Computed values

According to ωB97M-V//ωB97X-D3(BJ), the dissociation of MoO₂F₂ into MoO₂F and F in the gas phase (remark: not checked against measurements) has a bond strength (BDE, 0 K) of 5.55 eV. According to B2GP-PLYP-D3(BJ)//ωB97X-D3(BJ), the gas-phase dissociation NMe2 → NMe + CH3 (parent molecule: dimethylaminyl radical) (remark: not checked against measurements) has a bond strength (BDE, 0 K) of 2.98 eV. At the PBE0-D3(BJ)//ωB97X-D3(BJ) level, the gas-phase dissociation BClBr2 → BClBr + Br (remark: not checked against measurements) shows a bond strength (BDE, 0 K) of 4.21 eV. According to r2SCAN-D4//ωB97X-D3(BJ), the gas-phase dissociation SiCl(OMe)2 → SiCl(OMe) + OCH3 (remark: not checked against measurements) has a bond strength (BDE, 0 K) of 2.94 eV. According to PBE0-D3(BJ)//ωB97X-D3(BJ), the gas-phase dissociation Bi(SiH3) → Bi + SiH3 (remark: not checked against measurements) has a bond strength (BDE, 0 K) of 2.04 eV. According to PBE0-D3(BJ)//ωB97X-D3(BJ), the gas-phase dissociation FeCp(CO) → FeCp + CO (remark: not checked against measurements; a ground state's spin is unsure) has a bond strength (BDE, 0 K) of 1.81 eV. According to PBE0-D3(BJ)//ωB97X-D3(BJ), the gas-phase dissociation C5Me5 → C10H14 (SMILES C=C1C(C)=C(C)C(C)=C1C) + H (parent molecule: pentamethylcyclopentadienyl radical) (remark: not checked against measurements) has a bond strength (BDE, 0 K) of 2.27 eV. At the B2GP-PLYP-D3(BJ)//ωB97X-D3(BJ) level, the dissociation of BCl₂(OH₂) into BCl(OH₂) and Cl in the gas phase (remark: not checked against measurements; a ligand is only loosely held, with no true bond) shows a bond strength (BDE, 0 K) of 3.68 eV. At the CCSD(T)//ωB97X-D3(BJ) level, the dissociation of SiHBr₃ into SiBr₃ and H in the gas phase (remark: not checked against measurements) shows a bond strength (BDE, 0 K) of 3.77 eV. At the ωB97M-V//ωB97X-D3(BJ) level, the gas-phase dissociation FeMe2 → FeMe + CH3 (remark: not checked against measurements) shows a bond strength (BDE, 0 K) of 2.50 eV. At the B2GP-PLYP-D3(BJ)//ωB97X-D3(BJ) level, the gas-phase dissociation AlMe2(StBu) → AlMe(StBu) + CH3 (remark: not checked against measurements) shows a bond strength (BDE, 0 K) of 3.39 eV. At the PBE0-D3(BJ)//ωB97X-D3(BJ) level, the gas-phase dissociation SiCpH3 → SiCpH2 + H (remark: not checked against measurements) shows a bond strength (BDE, 0 K) of 3.67 eV. According to r2SCAN-D4//ωB97X-D3(BJ), the gas-phase dissociation GaF3(PMe3) → GaF3 + PMe3 (remark: not checked against measurements) has a bond strength (BDE, 0 K) of 1.78 eV. According to PBE0-D3(BJ)//ωB97X-D3(BJ), the gas-phase dissociation ScCl3(OH2) → ScCl2(OH2) + Cl (remark: not checked against measurements) has a bond strength (BDE, 0 K) of 5.14 eV. At the PBE0-D3(BJ)//ωB97X-D3(BJ) level, the gas-phase dissociation As(OH)3 → As(OH)2 + OH (remark: not checked against measurements) shows a bond strength (BDE, 0 K) of 3.77 eV. At the B2GP-PLYP-D3(BJ)//ωB97X-D3(BJ) level, the gas-phase dissociation BMeI2 → BMeI + I (remark: not checked against measurements) shows a bond strength (BDE, 0 K) of 3.49 eV. According to PBE0-D3(BJ)//ωB97X-D3(BJ), the gas-phase dissociation SnMe3(OMe) → SnMe3 + OCH3 (remark: not checked against measurements) has a bond strength (BDE, 0 K) of 3.30 eV. At the B2GP-PLYP-D3(BJ)//ωB97X-D3(BJ) level, the gas-phase dissociation OPh → Ph + O (parent molecule: phenoxyl radical) (remark: not checked against measurements; spin-contaminated) shows a bond strength (BDE, 0 K) of 5.21 eV. At the ωB97M-V//ωB97X-D3(BJ) level, the gas-phase dissociation SnCl2(NMe3) → SnCl2 + NMe3 (remark: not checked against measurements) shows a bond strength (BDE, 0 K) of 1.16 eV. According to ωB97M-V//ωB97X-D3(BJ), the dissociation of CHF₂I into CHFI and F in the gas phase (remark: not checked against measurements) has a bond strength (BDE, 0 K) of 4.99 eV. At the r2SCAN-D4//ωB97X-D3(BJ) level, the gas-phase dissociation SnCp2 → SnCp + Cp (remark: not checked against measurements) shows a bond strength (BDE, 0 K) of 2.62 eV. According to B2GP-PLYP-D3(BJ)//ωB97X-D3(BJ), InCl(PH₃)(g) dissociating to InCl(g) and PH₃(g) (remark: not checked against measurements) has a bond strength (BDE, 0 K) of 0.23 eV. According to B2GP-PLYP-D3(BJ)//ωB97X-D3(BJ), Ga(SiCl₃)Cl₂(g) dissociating to GaCl₂(g) and SiCl₃(g) (remark: not checked against measurements) has a bond strength (BDE, 0 K) of 2.89 eV. According to PBE0-D3(BJ)//ωB97X-D3(BJ), the gas-phase dissociation n-C3F7OCF=CF2 → n-C3F7 + CF2CFO (parent molecule: perfluoro(propyl vinyl ether)) (remark: not checked against measurements) has a bond strength (BDE, 0 K) of 1.90 eV.